Computed values

Task: estimate the DFT (PBEsol) result for 2-atom Pt cluster on the TiN(111) surface terminated with a monolayer of NH substituting for the next N layer (most stable configuration found, no reaction with the surface) (remark: the same calculation in r2SCAN+rVV10 missed its lab check; rests on an intact structure that is metastable against reacting with the surface; the program warned about an electronic state; an idealized termination).
Answer: energy released per atom on forming the adsorbed cluster from free gas-phase atoms (positive if exothermic) 3.31 eV

Task: estimate the DFT (PBEsol) result for a 2-atom Sn cluster on bare α-Al2O3(0001) (lowest form found, unreacted with the surface) (remark: the same calculation in r2SCAN+rVV10 missed its lab check; the program warned about an electronic state).
Answer: energy released per atom on forming the adsorbed cluster from free gas-phase atoms (positive if exothermic) 2.56 eV

Task: estimate the DFT (PBEsol) result for a 2-atom Pt cluster on single-layer hexagonal BN (most stable configuration found, no reaction with the surface) (remark: the same calculation in r2SCAN+rVV10 missed its lab check; the program warned about an electronic state).
Answer: energy released per atom on forming the adsorbed cluster from free gas-phase atoms (positive if exothermic) 2.73 eV

Task: estimate the r²SCAN+rVV10 in VASP result for a 4-atom Ti cluster on graphene (lowest form found, unreacted with the surface) (remark: this method missed its lab check).
Answer: energy released per atom on forming the adsorbed cluster from free gas-phase atoms (positive if exothermic) 2.78 eV

Q: What does HSE06+D3(BJ)//r²SCAN+rVV10 give for a 6-atom Rh cluster on bare monoclinic HfO2(-111) (lowest form found, unreacted with the surface) (remark: the same calculation in r2SCAN+rVV10 missed its lab check)?
A: The energy released per atom on forming the adsorbed cluster from free gas-phase atoms (positive if exothermic) is 3.34 eV and the energy cost of dividing into two surface-bound clusters with 4 and 2 atoms is 1.47 eV.

Q: What does rev-vdW-DF2 give for a 3-atom Ni cluster on α-cristobalite SiO2(101) with 4.9 F per nm² (lowest form found, unreacted with the surface) (remark: the same calculation in r2SCAN+rVV10 missed its lab check; an atom lies within the surface; rests on an intact structure that is metastable against reacting with the surface; the program warned about an electronic state)?
A: The energy released per atom on forming the adsorbed cluster from free gas-phase atoms (positive if exothermic) is 2.15 eV.

Task: estimate the DFT (PBEsol) result for an adsorbed platinum cluster of 4 atoms on clean GaN(10-10) (most stable configuration found, no reaction with the surface) (remark: the same calculation in r2SCAN+rVV10 missed its lab check; the program warned about an electronic state).
Answer: energy released per atom on forming the adsorbed cluster from free gas-phase atoms (positive if exothermic) 5.05 eV

Q: What does DFT (PBEsol) give for a 4-atom Nb cluster on W(110) (lowest form found, unreacted with the surface) (remark: the same calculation in r2SCAN+rVV10 missed its lab check; the program warned about an electronic state)?
A: The energy released per atom on forming the adsorbed cluster from free gas-phase atoms (positive if exothermic) is 7.59 eV.

Q: What does rev-vdW-DF2 give for an adsorbed platinum cluster of 2 atoms on clean AlN(10-10) (most stable configuration found, no reaction with the surface) (remark: the same calculation in r2SCAN+rVV10 missed its lab check; the program warned about an electronic state)?
A: The energy released per atom on forming the adsorbed cluster from free gas-phase atoms (positive if exothermic) is 4.41 eV.

Task: estimate the DFT (PBEsol) result for Pt4 cluster on Cu(100) (most stable configuration found, no reaction with the surface) (remark: the same calculation in r2SCAN+rVV10 missed its lab check; a larger cell may hold a lower, longer shape; the program warned about an electronic state).
Answer: energy released per atom on forming the adsorbed cluster from free gas-phase atoms (positive if exothermic) 5.91 eV

Q: What does HSE06+D3(BJ)//r²SCAN+rVV10 give for a cluster of 2 rhodium atoms on the (100) face of silicon (2×1 reconstruction), with one OH and one H coadsorbed on every dimer and all OH lined up on one side of the row (most stable structure found, including reactions with the surface) (remark: the same calculation in r2SCAN+rVV10 missed its lab check; an atom lies within the surface; it reacts with the surface, and a lower structure may well be missing)?
A: The energy released per atom on forming the adsorbed cluster from free gas-phase atoms (positive if exothermic) is 4.73 eV.

Q: What does DFT (PBEsol) give for a 6-atom Nb cluster on monolayer MoS2 (lowest form found, unreacted with the surface) (remark: the same calculation in r2SCAN+rVV10 missed its lab check; the program warned about an electronic state)?
A: The energy released per atom on forming the adsorbed cluster from free gas-phase atoms (positive if exothermic) is 5.63 eV.